First-principles data

HSE06 predicts that Zr₃Hf₃C (space group P1, triclinic) has an enthalpy of formation of -0.3 eV atom⁻¹. PBEsol predicts that PdCs₂Br₃Cl (space group Amm2, orthorhombic) (remark: doubtful) has an effective mass of electrons of 1.07 m₀. PBEsol predicts that SnSc₂CaO₆ (space group R3, rhombohedral) has an effective mass of electrons of 0.57 m₀. optPBE-vdW predicts that Ga3AlAs2Sb2 (space group P3m1) (-1% biaxial strain in the (11-20) plane) has a strain energy Es of 1.839 meV atom⁻¹ and a half-trace of the in-plane stress tensor (compression negative) of -1.056 GPa. r²SCAN gives ZnPd₆W (space group P4/mmm, tetragonal) an enthalpy of formation of -0.2 eV atom⁻¹. LDA gives Ni₂TaMg (space group P4/mmm, tetragonal) an enthalpy of formation of -0.2 eV atom⁻¹. PBEsol predicts that Ba2SrZn (space group P4mm) has an enthalpy of formation of -0.1 eV atom⁻¹. MACE-MPA-0 (machine-learned potential) predicts that Mo₂WNb (space group P4/mmm, tetragonal) has an enthalpy of formation of -0.1 eV atom⁻¹.